Task: estimate the B3LYP-D4/C-PCM result for the aqueous Mo–O cleavage intermediate of MoO₂(OH)-OMoO₂OH (cluster model for MoO₃) with F⁻ as the attacking species (1 further explicit water, etchant at 1 mol/L, a path on which the metal first binds the new group; at this point: with the bond whole and a new group other than water on the metal).
Answer: d(Mo–O) for the bond to the leaving group 1.900 angstrom, Mo–F bond distance (new bond) 1.926 angstrom and ∠(new bond, bond to LG) 149 deg

Q: What does r2SCAN give for an O atom (bonded to 3 Ga; 3.54 Å from the defect) at interstitial H (charge +1; as a hydroxyl; nearest metals Zn at 2.5 Å, Ga at 2.5 Å, Zn at 2.6 Å, Zn at 2.9 Å and Zn at 3.1 Å) in amorphous gallium zinc oxide with an atomic Ga:Zn ratio of 1:2 (remark: such values missed their lab check; a learned potential made the glass)?
A: The ¹⁷O NMR quadrupolar coupling parameter C_Q is 5.67 MHz and the quadrupolar asymmetry parameter ηQ is 0.42.

Task: estimate the ωB97X-D3(BJ) result for the gas-phase protolysis SiH3N(CH3)2 + (CH3)3CNH2 → SiH2(N(CH3)2)(NHC(CH3)3) + H2.
Answer: new Si–N bond length in the first product 1.71 angstrom, MBO of the newly formed Si–N bond in product 1 1.17, Hirshfeld atomic charge of silicon in product 1 0.37 e, length of the hydrogen–hydrogen bond formed in the second reaction product 0.76 angstrom and Mayer bond order between the two newly bonded H atoms of the second product 1.00

Task: estimate the PBEsol ΔSCF on r2SCAN+rVV10 geometries result for a C atom (in a molecule with no bond to the surface; bonded to 3 H and C; one of 3 alike) of intact adsorbed dicobalt hexacarbonyl tert-butylacetylene on OH-terminated α-cristobalite SiO₂(101) bearing 4.9 single Si–OH groups per square nanometer (coverage 0.61 per nm²) (remark: its lab check passed, but had no case like this).
Answer: C 1s binding energy (referenced to the vacuum level of the adsorbate-free surface, calibrated to one measured line) 289.83 eV

Task: estimate the r2SCAN result for vanadium at the niobium position in ζ-niobium pentoxide.
Answer: shortest V–O bond length, q = -1 1.67 angstrom, off-centre displacement of the V atom at charge -1 0.11 angstrom, shortest V–O bond length, q = -2 1.83 angstrom, off-centre displacement of the V atom at charge -2 0.13 angstrom, shortest V–O bond length, q = -3 1.91 angstrom and off-centre displacement of the V atom at charge -3 0.16 angstrom

Task: estimate the HSE06-D3(BJ)//r2SCAN+rVV10 result for the etch step (*N)2(*NH)SiF + HCl(g) → (*N)(*NH)SiClF + *NH (HCl breaking the Si-N back bond (to *N)) on a-Si₃N₄ with coverages of 4.3 nm⁻² for F and 4.3 nm⁻² for NH (at the Si that starts bonded to F at 1.59, N at 1.69, N at 1.80 and N at 1.84 Å, whose 1.80 Å bond breaks, 1.16 nm² cell) (remark: one patch of a glass that a learned potential made; one site of one small amorphous model; the surface is metastable, as it has a lower form).
Answer: calculated HOMO–LUMO gap of the thin slab before the step, including surface states 4.96 eV, energy of the highest occupied state of the initial slab, referenced to vacuum -6.93 eV, lowest unoccupied orbital energy of the initial slab on the absolute vacuum scale -1.96 eV and calculated transition-state bandgap of the thin slab with surface states 4.94 eV

Q: What does RPBE//rev-vdW-DF2 give for the reaction Zr(CH3O)(MeCp)2(CH3)* → Zr(cyclo[C(CH2)CHCHCHCH])(CH3O)(MeCp)(CH3)* + H* on Si-terminated ZrSi2(021) (axes c < a < b)?
A: The intrinsic activation energy of the surface step, from the adsorbed reactant is 1.73 eV and the transition-state energy referenced to the vapor-phase reactant is 1.78 eV.

Task: estimate the r2SCAN+rVV10 result for a free-standing (101) film of 8 cation layers cut from monoclinic (P21/c) HfO2 (with 3 H2O taken up on each face per 41 Å² cell) (remark: not checked against measurements; sensitive to the arrangement of H).
Answer: absolute vacuum-level difference between the two surfaces 0.00 eV and ionization energy shift with respect to the bare film (referenced to the bulk band edge, average of both faces) -0.23 eV

Task: estimate the HSE06-D3(BJ)//r2SCAN+rVV10 with a ωB97M-V cluster correction result for the etch step (*Ge)2GeBr2 + H2O(g) → (*Ge)GeBr2(OH) + *GeH (H2O breaking the Ge-Ge back bond; once the site has reacted with 1 Br2) on Ge(100)(2×1) with two Br atoms per dimer (one on each Ge) (1.28 nm² cell) (remark: not checked against measurements; includes the strain of a crowded layer; one ligand starts as a bridge to another atom; other bonds change too).
Answer: energy change on forming the product from the separated reactants -0.62 eV

Q: What does r2SCAN give for an O atom (bonded to 3 Ga; 3.71 Å from the defect) at interstitial H (charge -1; as a hydroxyl; nearest metals Ga at 2.5 Å, Ga at 2.5 Å, Ga at 2.7 Å, Ga at 3.2 Å and Ga at 3.2 Å) in non-crystalline Ga₂O₃ (remark: not checked against measurements; a learned potential made the glass; metals trap two of the electrons; without the cell's charged background, about 0.2 eV higher per unit of positive charge; with the core hole its sign may differ)?
A: The O 1s BE shift (initial state only) vs. mean O BE of the defect-free film is 0.00 eV and the initial-state ΔBE(O 1s) vs. the same atom without the defect is -0.05 eV.

Q: What does r2SCAN+rVV10 give for a free-standing Hf₀.₅Zr₀.₅O₂ slab (parent phase: tetragonal P42/nmc, orientation: (001), cation layers: 6) (indexed on a 3.6 × 3.6 × 5.2 Å cell, Hf and Zr in alternate planes, with 1 × (O replaced by NH) on each face per 26 Å² cell) (remark: not checked against measurements; the bare film is only metastable; it may have no barrier to the lower form; sensitive to the arrangement of H; only metastable)?
A: The ionization energy shift with respect to the bare film (referenced to the bulk band edge, average of both faces) is -1.00 eV.

Task: estimate the LAK on r2SCAN geometries result for AlN (P63mc) with Ge on 1.39% of the Al sites (6.7×10²⁰ cm⁻³) (periodic array of neutral dopants, at the undoped r2SCAN lattice, no spin-orbit coupling) (remark: not checked against measurements).
Answer: calculated mean energy of the minority-spin Ge s level in the gap (above the valence band edge) 5.14 eV, calculated bottom of the minority-spin Ge s level in the gap (above the valence band edge) 4.93 eV, calculated top of the minority-spin Ge s level in the gap (above the valence band edge) 5.21 eV, filling of the minority-spin Ge s level in the gap 0.0 % and share on Ge of the minority-spin Ge s level in the gap 34 %

Q: What does RPBE give for Ru self-diffusion along the coincidence interface of Ru(0001) with N-terminated TiN(111) (matched at 16:13 surface cells, rotated by 13.9°, TiN strained by 0.3% and 0.3%) (remark: the same calculation in r2SCAN missed its lab check; an idealized interface)?
A: The energy of formation of a Ru vacancy is 0.64 eV and the Ru self-interstitial atom formation energy is 4.42 eV.

Q: What does rev-vdW-DF2 give for Co(CH₂CHCH₂)(CO)* dissociation into Co(CH₂CHCH₂)* and CO* on the Co/Si-terminated CoSi₂(110) surface (remark: this method missed its lab check)?
A: The intrinsic activation energy of the surface step, from the adsorbed reactant is 0.13 eV.

Task: estimate the rev-vdW-DF2 result for NiCp(NO) adsorbed on Al/Ni-terminated NiAl(110) precovered with 3.0 (Cp) per nm² (1.64 nm² cell).
Answer: longest C-C bond length in the adsorbate 1.44 angstrom, Ni–N bond length in the adsorbate 1.85 angstrom and N–O bond length in the adsorbate 1.45 angstrom

Q: What does r2SCAN give for O_i point defect near the interface of a-Al₂O₃ on a-InGaZnO₄ (5.0 Å into the amorphous Al2O3 from interface 2, bonded to 1 O at charge +2, bonded to 3 Al at charge -2) (remark: one site in one model; one charge is only metastable; the glass itself may hold the carrier; its depth differs with its charge; the same calculation in HSE06 missed its lab check)?
A: The (+1/0) charge transition level above the VBM of amorphous InGaZnO₄ is -0.05 eV.

Q: What does r2SCAN+rVV10 give for a Cl atom (bonded to W) of intact adsorbed WCl5 on bare TiSi₂ (001) substrate (C54 phase) (coverage 0.64 per nm²) (remark: the thin slab distorts; the surface is metastable, as it has a lower form; at best metastable, as a reacted form is lower)?
A: The Cl–W bond length is 2.38 angstrom and the height z (z = 0 at the top heavy atom of the adsorbate-free surface) is 4.4 angstrom.

Q: What does r2SCAN on r2SCAN+rVV10 geometries give for a Zr atom (in Cl3Zr; bonded to 3 Cl, and to 2 Si of the surface) of reacted ZrCl4 (split into Cl3Zr (on Si) and Cl (on Si)) on clean Si(111) 2×2, adatom/rest-atom reconstructed (coverage 0.65 per nm²) (remark: the real surface's full reconstruction is left out; other products may be lower; less sure, as electrons probably drifted into a level that the hole pulls down)?
A: The Bader charge on Zr in the core-hole state, including the charge of the hole is 1.79 e and the Bader electron gain ΔN of the adsorbate in response to core ionization (overestimates the transferred charge) is 0.82.

Q: What does HSE06 on r2SCAN geometries give for an H atom (of a hydroxyl; nearest O at 0.986 and 1.82 Å; its O has In at 2.17 Å (which has 6 O), In at 2.23 Å (5 O)) at interstitial H (charge -1; as a hydroxyl; nearest metals In at 2.7 Å, In at 2.7 Å, In at 2.7 Å, In at 2.8 Å and Ga at 3.1 Å) in In-Ga-Zn oxide (amorphous, 3:1:1 metal atomic ratio) (remark: such values missed their lab check, which had only other elements; a learned potential made the glass; metals trap two of the electrons, and in HSE06 such forms are almost never as stable as charge +1; includes a lasting rearrangement of the glass)?
A: The C_Q (e²qQ/h) of ²H is 0.230 MHz and the quadrupolar asymmetry parameter ηQ is 0.09.

Q: What does HSE06-D3(BJ)//r2SCAN+rVV10 give for the reaction SnBr* + 3 F* → Sn vacancy + SnF3Br(g) at a top Sn atom (originally bonded to 6 F) on SnF4(001) (1.65 nm² cell) (remark: not checked against measurements)?
A: The energy cost of releasing the etch product from the surface into the gas phase is 3.99 eV.

Task: estimate the harmonic transition-state theory on optB88-vdW//rev-vdW-DF2 result for the reaction HI* → H* + I* on Ru/Si-terminated CsCl-type RuSi(110) precovered with 5.1 I per nm² (0.97 nm² cell) (remark: the same calculation in rev-vdW-DF2 missed its lab check on clean surfaces' barriers).
Answer: log10 kf(200 °C) in s⁻¹ 10.9, log10 kf(300 °C) in s⁻¹ 11.3 and log10 kf(400 °C) in s⁻¹ 11.5

Q: What does ωB97X-D3(BJ) give for the ligand-exchange pathway from WHBr₄ + SiH₄ to WH₂Br₃ + SiH₃Br in the gas phase?
A: The ΔrS(298 K, 1 bar) is 32.1 J/(mol K) and the zero-point vibrational energy contribution to the heat of reaction is 0.7 kJ/mol.

Task: estimate the r2SCAN+rVV10//rev-vdW-DF2 result for the reaction H2* + Cl* → HCl* + H* on Si-terminated PtSi(011) (axes b < a < c) precovered with 6.3 Cl per nm² (1.58 nm² cell) (remark: the same calculation in rev-vdW-DF2 missed its lab check on clean surfaces' barriers).
Answer: TS energy shift, covered minus clean surface, gas-referenced 1.20 eV

Q: What does HSE06 give for C on O's site with added H near the interface of amorphous SiO₂ on amorphous InGaZnO₄ (model 2) (1.7 Å into the amorphous SiO2 from interface 1) (remark: one site in one model; the passivant doesn't stay bonded at the defect; this method missed its lab check)?
A: The isotropic C1̄3 hyperfine coupling of the atom with the most spin at charge state +4 is 204.0 MHz.

Q: What does a mean-field microkinetic model on r2SCAN+rVV10//rev-vdW-DF2 (worse than guessing on published processes) give for thermal ALD of NiSi on Ni/Si-terminated NiSi(010) (axes b < a < c) from Ni(acac)2, then SiHCl3, then H2 (doses: 10 Pa for 2 s then 100 Pa for 10 s then 100 Pa for 10 s, with 5 s purges, acac: acetylacetonate) (remark: this model missed its lab check; the precursor already loosens a ligand as it lands; the model has no sink for the precursor's carbon, so any that stays limits growth; some by-products' volatility is assumed; saturation is unsure, as dense layers rebuild the surface; no growth of NiSi, with solid SiO2 favoured; that may be false, as this functional puts deposition too far uphill; not yet steady)?
A: The net Ni gain per ALD cycle at a substrate temperature of 200 °C is 0.00 atoms/nm² and the net Si gain per ALD cycle at a substrate temperature of 200 °C is 0.00 atoms/nm².

Task: estimate the optB88-vdW//rev-vdW-DF2 result for the reaction Mo(PhEt)2* → Mo(PhEt)* + PhEt* on Mo(321) precovered with 7.8 H per nm² (1.67 nm² cell, PhEt: ethylbenzene) (remark: the same calculation in rev-vdW-DF2 missed its lab check on clean surfaces' barriers; DFT didn't follow the whole path).
Answer: TS energy shift, covered minus clean surface, gas-referenced 1.01 eV

Task: estimate the DD-PBE0 on HSE06 geometries result for the Ge_La–Y_La complex in hexagonal lanthanum oxide (charge 0, spin 1/2, about Cs symmetry, nucleus: La with 7 O at 2.38 to 2.72 Å, 3.91 Å from the atom with the most spin, mean of 2 alike) (remark: this charge is never the stable one).
Answer: N↑ − N↓ in the atom's Voronoi cell 0.004 electrons

Q: What does r2SCAN+rVV10//rev-vdW-DF2 give for splitting of chemisorbed CH₃OH into adsorbed CH₂OH and a hydrogen adatom on Al-terminated Ni₂Al₃(101̄1) (remark: the same calculation in rev-vdW-DF2 missed its lab check)?
A: The intrinsic activation energy of the surface step, from the adsorbed reactant is 1.41 eV and the transition-state energy referenced to the vapor-phase reactant is 0.38 eV.

Q: What does PW6B95-D3(BJ)//ωB97X-D3(BJ) give for the reactant complex of the gas-phase protolysis Sc(NH2)Cl2 + NH3 → Sc(NH2)2Cl + HCl (singlet) (remark: not checked against measurements)?
A: The enthalpy at 298 K with respect to the infinitely separated reactants is -128.5 kJ/mol.

Task: estimate the r2SCAN + T-matrix and Boltzmann transport result for the point defect Pt_Ga in GaAs (gallium arsenide) (charge +1, no free-carrier scattering) (remark: this method missed its lab check on dopants that give free carriers; the defect's scattering is probably a little low; rough, as its electronic state depends on the k-points; rough, as its distortion may be an artifact of one k-point; sensitive to a small gap between the defect's levels).
Answer: critical defect density nc for a 10% loss of lattice thermal conductivity (LTC) at 300 K 1.2e+18 cm^-3 and critical defect density nc for a 50% loss of lattice thermal conductivity (LTC) at 300 K 3.1e+19 cm^-3

Task: estimate the HSE06 result for an O vacancy near the interface of amorphous ZrO2 on amorphous Al2O3 (5.2 Å into the amorphous Al2O3 from interface 1, total charge +2, reaction: H in the O vacancy + H on a nearby anion → the vacancy + H2) (remark: one path at one site in one model; the vacancy has moved by the end; the end differs between HSE06 and r2SCAN; not checked against measurements).
Answer: reverse energy barrier 2.89 eV and reaction energy (negative = exothermic) -1.85 eV

Q: What does r2SCAN give for an O atom (bonded to 3 Ga; 2.01 Å from the defect) at interstitial H (charge +1; as a hydroxyl; nearest metals Ga at 2.3 Å, Ga at 2.6 Å, In at 2.7 Å, Zn at 3.0 Å and Ga at 3.2 Å) in In-Ga-Zn oxide (amorphous, 1:4:1 metal atomic ratio) (remark: such values missed their lab check; a learned potential made the glass)?
A: The ¹⁷O NMR quadrupolar coupling parameter C_Q is 4.74 MHz and the quadrupolar asymmetry parameter ηQ is 0.33.